Calculations on (111)-oriented bixbyite Y₂O₃ with 0.5 oxygen atoms per nm² of its clean surface exchanged for chlorine at 2 Cl per O (1.94 nm² cell) with r2SCAN+rVV10 (remark: from a provisional projection) yield an initial-state average ICOHP of the back bonds to O left unbroken, for surface Y that gains 1 added Cl neighbors of -3.67 eV and an ICOHP_avg,after of retained Y–O back bonds for surface Y coordinated by 1 added Cl of -3.73 eV.

Calculations on Al/Ru(0001) (single adatom, 1 ML H in fcc hollows) with rev-vdW-DF2 (remark: the same calculation in r2SCAN+rVV10 missed its lab check on barriers) yield an Ed (hopping, easiest direction) of 0.193 eV.

With RPBE, we obtain for the (213) twin grain boundary in MnP-structure NiSi (remark: not checked against measurements) a grain boundary formation energy of 0.669 J m-2.

With harmonic transition-state theory on optB88-vdW//rev-vdW-DF2, we obtain for the reaction Rh(acac)2* → Rh(CH3C(O)CC(CH3)O)(acac)* + H* on Al/Rh-terminated RhAl(110) (acac: acetylacetonate) (remark: the same calculation in rev-vdW-DF2 missed its lab check on barriers; the barrier may be far too high, as the path may not begin at the reactant's lowest pose) a log10(kf/s⁻¹) at 200 °C of 6.4, a log10(kf/s⁻¹) at 300 °C of 7.9, a log10(kf/s⁻¹) at 400 °C of 8.9 and a log10 of the reverse reaction rate per site in s⁻¹ at unit coverages and 300 °C of 2.1.